DFT results

When SnZrSe₂S₂ in Cm, #8 (1 + 1 superlattice) is calculated with PBE+D3(BJ), the density of states within about 0.4 eV of the Fermi level is 0.194 states/eV per atom.
When VTiMoNbSi₄ in Pmm2, #25 (2 + 2 superlattice) is calculated with DFT-PBEsol, the density of states within about 0.4 eV of the Fermi level is 0.589 states/eV per atom.
When CdCuBe₄ in F-43m, #216 is calculated with DFT-PBE (remark: doubtful), the density of states within about 0.4 eV of the Fermi level is 0.158 states/eV per atom.
We ran DFT-PBEsol on Zr3O in P6322 and found that its density of states within about 0.4 eV of the Fermi level is 0.688 states/eV per atom.
When ZnCNi3 in Pm-3m is calculated with DFT-r2SCAN (remark: doubtful), the density of states within about 0.4 eV of the Fermi level is 0.620 states/eV per atom.
We ran DFT-PBE on SnFeTi in F-43m, #216 and found that its density of states within about 0.4 eV of the Fermi level is 1.139 states/eV per atom, its spin polarisation near the Fermi level is -29.69 % and its largest spin moment on one atom is 1.581 μB.
When C15 Zn₂Mg is calculated with DFT-PBEsol, the density of states within about 0.4 eV of the Fermi level is 0.262 states/eV per atom.
We ran TPSS on TlGaSeTe in R3m and found that its density of states within about 0.4 eV of the Fermi level is 0.139 states/eV per atom.
When AlGaCO in R3m (4 + 4 superlattice) is calculated with DFT-PBEsol, the density of states within about 0.4 eV of the Fermi level is 0.099 states/eV per atom.
We ran DFT (LDA) on Heusler FeCo₂Si (remark: doubtful) and found that its density of states within about 0.4 eV of the Fermi level is 0.879 states/eV per atom and its spin polarisation near the Fermi level is -50.17 %.
We ran AM05 on TaSbNb2C2S2 in Pmn21 (2 + 2 superlattice) and found that its density of states within about 0.4 eV of the Fermi level is 0.450 states/eV per atom.
When Cu2RhNiAl4 in Pmm2 is calculated with DFT (LDA), the density of states within about 0.4 eV of the Fermi level is 0.316 states/eV per atom.
When NbHfCN in R3m, #160 (2 + 2 superlattice) is calculated with DFT-r2SCAN, the density of states within about 0.4 eV of the Fermi level is 0.305 states/eV per atom.
We ran MS2 on TiYC₄ in Pmmm, #47 and found that its density of states within about 0.4 eV of the Fermi level is 0.252 states/eV per atom.
We ran PW91 on ordered Cd₀.₅Zn₀.₅O in P4/mmm, #123 (remark: doubtful) and found that its density of states within about 0.4 eV of the Fermi level is 0.039 states/eV per atom.
We ran DFT (LDA) on PtSrAs in P6₃/mmc, #194 and found that its density of states within about 0.4 eV of the Fermi level is 0.542 states/eV per atom.
When Nb2AsP in Imm2 is calculated with DFT-PBE, the density of states within about 0.4 eV of the Fermi level is 0.300 states/eV per atom.
We ran MS2 on ZnCuO₂ in P3m1, #156 (remark: doubtful) and found that its density of states within about 0.4 eV of the Fermi level is 0.650 states/eV per atom.
When PbSnSi₄Ge₆ in Pmm2, #25 (1 + 1 superlattice) is calculated with DFT-PBEsol, the density of states within about 0.4 eV of the Fermi level is 0.071 states/eV per atom.
We ran DFT-r2SCAN on ordered Ta₀.₅Nb₀.₅As₀.₅P₀.₅ in Pmm2, #25 (1 + 1 superlattice) and found that its density of states within about 0.4 eV of the Fermi level is 0.214 states/eV per atom.
When AlGaNAs in P3m1, #156 is calculated with WC, the density of states within about 0.4 eV of the Fermi level is 0.148 states/eV per atom.
We ran DFT-PBE on NiPtGe₂ in Pmc2₁, #26 and found that its density of states within about 0.4 eV of the Fermi level is 0.321 states/eV per atom.
When ordered Cd₀.₅Hg₀.₅As₂ in P222₁, #17 (2 + 2 superlattice) is calculated with LAK (remark: doubtful), the density of states within about 0.4 eV of the Fermi level is 0.089 states/eV per atom.
We ran WC on InPd₂Ni₂Au₂Ge in P3m1, #156 (1 + 1 superlattice) (remark: doubtful) and found that its density of states within about 0.4 eV of the Fermi level is 0.781 states/eV per atom.
When Bi₂Au₂PNCl₂ in R3m, #160 (2 + 2 superlattice) is calculated with vdW-DF-cx, the density of states within about 0.4 eV of the Fermi level is 0.403 states/eV per atom.
We ran PBEsol+D3(BJ) on HgCuLi₂Sb₂ in P3m1, #156 (1 + 1 superlattice) and found that its density of states within about 0.4 eV of the Fermi level is 0.280 states/eV per atom.
When PbAl₂BaSi in P3m1, #156 is calculated with DFT-r2SCAN, the density of states within about 0.4 eV of the Fermi level is 0.268 states/eV per atom.
We ran DFT-PBE on WSiGe in Pmmn (2 + 2 superlattice) and found that its density of states within about 0.4 eV of the Fermi level is 0.218 states/eV per atom, its shear modulus (Hill average) is 157.0 GPa, its Young's modulus (Hill average) is 370.6 GPa, its Poisson's ratio (Hill average) is 0.180, its longitudinal speed of sound in a polycrystal is 6.098 km/s and its transverse speed of sound in a polycrystal is 3.808 km/s.
When Nb₂VTaN₄ in Pmm2, #25 (2 + 2 superlattice) is calculated with DFT (LDA), the density of states within about 0.4 eV of the Fermi level is 0.149 states/eV per atom.
When ordered TiMo₀.₅W₀.₅C in P3m1, #156 (2 + 2 superlattice) is calculated with DFT-r2SCAN, the density of states within about 0.4 eV of the Fermi level is 0.431 states/eV per atom.
When ordered Ta₀.₅Nb₀.₅SSe in P3m1, #156 (4 + 4 superlattice) is calculated with optB88-vdW (remark: doubtful), the density of states within about 0.4 eV of the Fermi level is 0.661 states/eV per atom.
When InTlK₂O₂Se₂ in Pmm2, #25 (2 + 2 superlattice) is calculated with DFT-PBEsol, the density of states within about 0.4 eV of the Fermi level is 0.205 states/eV per atom.